Calculated properties

crystal	space group	system	theory	remark	result
MnTiCa<sub>2</sub>O<sub>6</sub>	No. 123	-	MACE-MPA-0 (machine-learned potential)	not the ground state	lowest optical phonon at the zone centre (negative if imaginary) -70.44 cm⁻¹
GePb2C2	R3m	at 1.5 GPa	rVV10	-	density of states within about 0.2 eV of the Fermi level 0.358 states/eV per atom